DFT results

compound; symmetry; system; method; remark; highest zone-center phonon [cm-1]
Al3P2Sb; I-4m2; -0.8% biaxial strain in the (001) plane; DFT (PBEsol); without LO-TO splitting; 416